Computed values

a layer of atomic F on the Si-terminated hexagonal MoSi2(10-11) surface (5.6 F atoms per nm²) was studied in r²SCAN+rVV10 on rescaled rev-vdW-DF2 geometries (remark: the same calculation in rev-vdW-DF2 missed its lab check on pure metals), where its ⟨E<sub>ads</sub>⟩ per F, reference HF(g) − ½ H<sub>2</sub>(g), negative if exothermic equals -1.40 eV.

Within r²SCAN+rVV10 on rescaled rev-vdW-DF2 geometries, a layer of F atoms adsorbed on the (010) surface of ScSi terminated by Sc (axes c < a < b, 5.2 F atoms/nm²) (remark: the same calculation in rev-vdW-DF2 missed its lab check on pure metals) is found to have a ⟨E<sub>ads</sub>⟩ per F, reference HF(g) − ½ H<sub>2</sub>(g), negative if exothermic of -2.26 eV.

Within BEEF-vdW on rescaled rev-vdW-DF2 geometries, a layer of atomic F on the Pd(111) surface (10.1 F atoms per nm²) (remark: the same calculation in rev-vdW-DF2 missed its lab check on pure metals; metastable, as a structure with a displaced host atom lies lower) is found to have a ⟨E<sub>ads</sub>⟩ per F, reference HF(g) − ½ H<sub>2</sub>(g), negative if exothermic of 0.84 eV.